Computed values

Crystal & Space group & Method & Remark & SF, summed over both spins [Å⁻²] & Fermi velocity averaged over the Fermi surface [×10⁵ m/s] & N(EF) [states/(eV atom)] \\
\hline
CaCu5-type Cu5Sr & - & HSE06 & not checked against measurements & 28.4 & 9.46 & 0.353 \\
InPd & Pm-3m, no. 221 & r2SCAN (VASP) & not checked against measurements & 33.8 & 11.9 & 0.307 \\